Calculated properties

Q: What does HSE06 on r2SCAN geometries give for a Ga atom (bonded to 4 O; 3.90 Å from the defect) at interstitial H (charge +1; as a hydroxyl; nearest metals Ga at 2.3 Å, Ga at 2.8 Å, Ga at 2.9 Å, Zn at 2.9 Å and Ga at 3.1 Å) in amorphous Ga-Zn oxide (Ga:Zn = 5:1) (remark: such values missed their lab check; a learned potential made the glass)?
A: The nuclear quadrupole coupling constant C_Q of ⁷¹Ga is -20.3 MHz.

Q: What does HSE06 on r2SCAN geometries give for a Ga atom (bonded to 4 O at 1.83 to 1.96 Å) in Ga<sub>2</sub>O<sub>3</sub> (amorphous) (defect-free quenched configuration #7) (remark: such values missed their lab check; a learned potential made the glass)?
A: The nuclear quadrupole coupling constant C_Q of ⁷¹Ga is 23.4 MHz.

Task: estimate the LAK on r2SCAN geometries result for a Ga atom (bonded to 4 O; 3.22 Å from the defect) at an O vacancy holding one H (charge +1; as H on metal; the missing O was bonded to 1 Ga and 2 Zn; nearest metals Zn at 1.6 Å, Zn at 1.9 Å, Ga at 2.8 Å, Ga at 3.2 Å and Ga at 3.4 Å) in a-Ga-Zn-O (cation ratio Ga:Zn = 1:1) (remark: such values missed their lab check; a learned potential made the glass; includes a lasting rearrangement of the glass).
Answer: nuclear quadrupole coupling constant C_Q of ⁷¹Ga 15.6 MHz

Task: estimate the LAK on r2SCAN geometries result for a Ga atom (bonded to 4 O; to 5 O without the defect; 2.22 Å from the defect) at an O vacancy (charge +2; the missing O was bonded to 3 Ga; nearest metals Ga at 2.2 Å, Ga at 2.6 Å, Ga at 2.9 Å, Ga at 3.1 Å and Ga at 3.1 Å) in a-In-Ga-O (cation ratio In:Ga = 1:5) (remark: such values missed their lab check; a learned potential made the glass).
Answer: nuclear quadrupole coupling constant C_Q of ⁷¹Ga -15.4 MHz

Q: What does LAK on r2SCAN geometries give for a Ga atom (bonded to 4 O; 3.02 Å from the defect) at an O vacancy (charge +2; the missing O was bonded to 3 Ga; nearest metals Ga at 2.1 Å, Ga at 2.1 Å, Ga at 2.6 Å, Ga at 2.8 Å and Zn at 2.9 Å) in a-Ga-Zn-O (cation ratio Ga:Zn = 2:1) (remark: such values missed their lab check; a learned potential made the glass)?
A: The nuclear quadrupole coupling constant C_Q of ⁷¹Ga is 5.6 MHz.

Task: estimate the LAK on r2SCAN geometries result for a Ga atom (bonded to 4 O; 1.83 Å from the defect) at an O vacancy with one H 2.5 Å away (charge +1; as H on metal; the missing O was bonded to 3 Ga; the metals nearest to the vacant site are Ga at 1.8 Å, Ga at 2.2 Å, Ga at 2.3 Å, Zn at 2.8 Å and Ga at 3.1 Å) in a-InGaZnO (In:Ga:Zn = 1:4:1) (remark: such values missed their lab check; a learned potential made the glass).
Answer: nuclear quadrupole coupling constant C_Q of ⁷¹Ga 17.2 MHz

Task: estimate the LAK on r2SCAN geometries result for a Ga atom (bonded to 5 O; 3.81 Å from the defect) at an O vacancy holding one H (charge +1; as H on metal; the missing O was bonded to 1 In and 3 Ga; nearest metals Ga at 1.9 Å, Ga at 1.9 Å, Ga at 2.4 Å, In at 2.7 Å and Ga at 3.2 Å) in a-In-Ga-O (cation ratio In:Ga = 1:2) (remark: such values missed their lab check; a learned potential made the glass).
Answer: nuclear quadrupole coupling constant C_Q of ⁷¹Ga -22.4 MHz

Q: What does HSE06 on r2SCAN geometries give for a Ga atom (bonded to 5 O at 1.84 to 2.09 Å) in a-In-Ga-O (cation ratio In:Ga = 2:1) (defect-free quenched configuration #5) (remark: such values missed their lab check; a learned potential made the glass)?
A: The nuclear quadrupole coupling constant C_Q of ⁷¹Ga is -24.5 MHz.